DFT results

[LC-ωPBE] a Si dangling bond (backed by one Ge, one O and one Si) near the interface of HfO2/SiO2 on Si0.5Ge0.5(001) strained to Si, 0.7 Å into the Si0.5Ge0.5 from interface 1, the upper (001) face of Si0.5Ge0.5 against SiO2, total charge 0, reaction: among the atoms of Si• + H2S, a step that breaks Ge-Si, Hf-S and S-H and forms Si-H and Si-S (remark: one path at one site in one model; a more direct path may be much lower; not checked against measurements): E_TS relative to neutral DB + H2S(g) = 1.25 eV
[HISS] SiO2 on Si(110), Si dangling bond (backed by three Si, a centre of the Pb family) near the interface, 0.9 Å into the Si from interface 1, total charge 0, reaction: Si• + H2S → Si-SH + H (remark: one path at one site in one model; the bonds that change differ from those named; the released atom ends up bonded, not free; not checked against measurements): E_TS relative to neutral DB + H2S(g) = 1.34 eV